Cu₂BeGeTe₄ (space group I4̄)
functional: r2SCAN+rVV10 and r2SCAN
single-crystal elastic constant C16: 0.1 GPa

RuTe₂ (space group Pa3̄)
functional: r2SCAN
slope of Eg(T) at 300 K from lattice expansion alone: 0.04 meV/K
thermal-expansion term of the zero-point band-gap renormalisation: 6 meV
implicit (lattice dilation) shift of Eg at 300 K from its static-lattice value: 15 meV

4H-Au (space group P63/mmc)
functional: PBEsol with spin–orbit coupling
intrinsic resistivity at 300 K: 3 μΩ cm
experiment: Au (Fm-3m): resistivity 2.35 μΩ cm (bulk)

RhAsTe (space group P2₁3), n-type conduction
functional: HSE06 with spin–orbit coupling
maximum PF/τ at 300 K: 23 ×10¹⁰ W/(m K² s)
maximum PF/τ at 600 K: 66 ×10¹⁰ W/(m K² s)
maximum PF/τ at 900 K: 110 ×10¹⁰ W/(m K² s)

stannite Cu₂BeSnS₄, at 600 K
functional: r2SCAN
50% quantile of the κL-weighted phonon frequency distribution: 39 1/cm
90% quantile of the κL-weighted phonon frequency distribution: 74 1/cm

Mg2Ga2Se3S2 (space group P-3m1)
functional: r2SCAN+rVV10 and r2SCAN
electron Fröhlich coupling constant: 0.601
conduction-band polaron binding energy: 21 meV
polaron effective mass m*p (electron): 0.19 m_e
effective longitudinal optical phonon frequency: 35 meV

SrCaSn2O6 (space group Pmn21), holes
functional: r2SCAN with spin–orbit coupling
Seebeck coefficient S at T = 300 K and doping concentration 1e+18 cm⁻³: 693 μV K⁻¹
Seebeck coefficient S at T = 300 K and doping concentration 1e+19 cm⁻³: 495 μV K⁻¹
Seebeck coefficient S at T = 300 K and doping concentration 1e+20 cm⁻³: 300 μV K⁻¹
Seebeck coefficient S at T = 300 K and doping concentration 1e+21 cm⁻³: 131 μV K⁻¹

Sr₂Pd₄ZnSi₃ (space group P4̄m2)
functional: r2SCAN
phonon cutoff energy: 37 meV

Cs₂Y₂PaSe₆ (space group C2/m)
functional: r2SCAN+rVV10
cV(298 K): 0.232 J g⁻¹ K⁻¹

Pt₂SnSi₂ (space group P6₃/mmc)
functional: PBEsol with spin–orbit coupling
plasma frequency ωp: 5.5 eV
root-mean-square Fermi velocity: 0.85 ×10⁶ m/s
DOS at EF summed over both spin channels: 0.28 per eV per atom
λe-ph: 0.36
electron-phonon coupling parameter for transport: 0.37
phonon energy at which the cumulative transport electron-phonon coupling reaches half its total: 10 meV

La₃AgSiS₇ (space group P6₃), at 600 K
functional: r2SCAN
median group speed of heat-carrying modes in the direction of poorest heat conduction: 1.8 km/s
median τph (heat carriers, lowest-κ direction): 8.0 ps

Ga2GeTe (space group I-42d)
functional: r2SCAN+rVV10
mean onsite force constant of the gallium atoms: 126 N/m
mean onsite force constant of the germanium atoms: 179 N/m
mean onsite force constant of the tellurium atoms: 112 N/m

Zr₅Ge₃ (space group P6₃/mcm)
functional: r2SCAN
coefficient of thermal expansion (CTE) in the a direction at 300 K: 5.3 ppm/°C
αb (300 K): 5.3 ppm/°C
coefficient of thermal expansion (CTE) in the c direction at 300 K: 12.8 ppm/°C

ordered PbZr₀.₇₅Ti₀.₂₅O₃ (space group Cm), n-type conduction
functional: HSE06 with spin–orbit coupling
maximum PF/τ at 300 K: 6.0 ×10¹⁰ W/(m K² s)
maximum PF/τ at 600 K: 19 ×10¹⁰ W/(m K² s)
maximum PF/τ at 900 K: 30 ×10¹⁰ W/(m K² s)

Sr₂PtTeO₆ (space group C2/m), holes
functional: r2SCAN with spin–orbit coupling
Seebeck coefficient S at T = 600 K and doping concentration 1e+18 cm⁻³: 770 μV K⁻¹
Seebeck coefficient S at T = 600 K and doping concentration 1e+19 cm⁻³: 572 μV K⁻¹
Seebeck coefficient S at T = 600 K and doping concentration 1e+20 cm⁻³: 373 μV K⁻¹
Seebeck coefficient S at T = 600 K and doping concentration 1e+21 cm⁻³: 177 μV K⁻¹

BaSr(SeO4)2 (space group R-3)
functional: r2SCAN
static relative permittivity: 9